Computed values

amorphous In-Ga-Zn oxide (In:Ga:Zn = 2:3:1), O atom (neighbours Ga at 1.96 Å (which has 5 O), Zn at 2.06 Å (5 O), In at 2.11 Å (5 O), In at 2.32 Å (5 O); 2.42 Å from the defect) at an O vacancy (charge +2; the missing O was bonded to 2 In, 1 Ga and 1 Zn; nearest metals In at 2.1 Å, Ga at 2.2 Å, In at 2.3 Å, Zn at 2.6 Å and In at 3.2 Å) / r²SCAN (remark: not checked against measurements; a learned potential made the glass; without the cell's charged background, about 0.2 eV higher per unit of positive charge; with the core hole its sign may differ) / initial-state O 1s binding-energy shift (relative to its element's mean in the defect-free film): 0.87 eV / initial-state O 1s binding-energy shift (relative to the same atom without the defect): 0.70 eV
amorphous 1:3:2 indium-gallium-zinc oxide, O atom (bonded to 2 Ga and 2 Zn; 2.51 Å from the defect) at an O vacancy (charge 0; the missing O was bonded to 1 In, 2 Ga and 1 Zn; nearest metals In at 1.6 Å, Ga at 2.0 Å, Zn at 2.1 Å, Ga at 2.2 Å and Zn at 3.6 Å) / r²SCAN (remark: not checked against measurements; a learned potential made the glass; with the core hole its sign may differ) / initial-state O 1s binding-energy shift (relative to its element's mean in the defect-free film): 0.43 eV / initial-state O 1s binding-energy shift (relative to the same atom without the defect): 0.42 eV
indium gallium oxide (amorphous, 1 In per 5 Ga), O atom (bonded to 3 Ga; 2.76 Å from the defect) at an O vacancy with two H 4.2 and 7.2 Å away (charge +2; as one H on metal and a hydroxyl; the missing O was bonded to 3 Ga; the metals nearest to the vacant site are Ga at 1.9 Å, Ga at 2.2 Å, Ga at 2.3 Å, Ga at 3.0 Å and Ga at 3.0 Å) / r²SCAN (remark: not checked against measurements; a learned potential made the glass; without the cell's charged background, about 0.2 eV higher per unit of positive charge; with the core hole its sign may differ) / initial-state O 1s binding-energy shift (relative to its element's mean in the defect-free film): 0.16 eV / initial-state O 1s binding-energy shift (relative to the same atom without the defect): 0.21 eV
gallium zinc oxide (amorphous, 1 Ga per 5 Zn), O atom (bonded to 4 Zn; 3.60 Å from the defect) at an O vacancy holding one H (charge -1; as H on metal; the missing O was bonded to 1 Ga and 2 Zn; nearest metals Ga at 1.5 Å, Zn at 1.5 Å, Zn at 1.9 Å, Zn at 3.1 Å and Zn at 3.2 Å) / r²SCAN (remark: not checked against measurements; a learned potential made the glass; it may ionize in a larger cell; metals trap two of the electrons, and in HSE06 such forms are almost never as stable as charge +1; without the cell's charged background, about 0.2 eV higher per unit of positive charge; with the core hole its sign may differ) / initial-state O 1s binding-energy shift (relative to its element's mean in the defect-free film): -0.60 eV / initial-state O 1s binding-energy shift (relative to the same atom without the defect): -0.03 eV